When monoclinic SiAs (under an applied pressure of 3 GPa) is calculated with PET-OMat-S+D3(BJ) (machine-learned potential), the lowest ω_opt(Γ) (< 0 if imaginary) is 59.73 cm^-1. When InMnP in P4/nmm, tetragonal (cell parameters taken from MgMnP) is calculated with hybrid DFT (HSE06), the average DOS within approximately ±0.2 eV of the Fermi level is 0.336 states/eV per atom, the spin polarization near E_F is -11.74 % and the largest atomic spin magnetic moment is 3.752 μ_B. We ran DFT (r2SCAN) on Sc4AlN5 in I4/m, tetragonal and found that its lowest ω_opt(Γ) (< 0 if imaginary) is -86.11 cm^-1. When PtAl6 in C2/m, monoclinic is calculated with MACE-MPA-0 (machine-learned potential) (remark: without LO-TO splitting), the highest phonon wavenumber at q = 0 (without LO–TO splitting) is 316 cm^-1. We ran r2SCAN+D3(BJ) on 3R-Ta2CS2 and found that its formation energy per atom is -1.14 eV per atom. We ran MACE-MPA-0 (machine-learned potential) on Ba2ZrTiO6 in Fm-3m (-0.75% uniaxial strain along [111]) and found that its strain energy is 0.578 meV atom⁻¹ and its uniaxial stress (+ tensile, − compressive) is -1.737 GPa. When Cs2K2Cd4AsP3 in Cm, monoclinic (under an applied pressure of 0.5 GPa) is calculated with hybrid DFT (HSE06), the longest center-to-vertex distance in the Cd coordination polyhedron is 2.615 Å and the volume change is -1.839 %. When Ga2AlP2Sb in P3m1 (at 6 GPa) is calculated with DFT (r2SCAN), the lowest ω_opt(Γ) (< 0 if imaginary) is 49.46 cm^-1, the average lattice thermal conductivity at 300 K is 24.26 W/m·K, the 300 K lattice thermal conductivity (LTC) transverse to the c axis is 28.66 W/m·K, the lattice contribution to the c-axis thermal conductivity at 300 K is 15.48 W/m·K and the mean κ_lat of the monoisotopic crystal at T = 300 K is 24.77 W/m·K.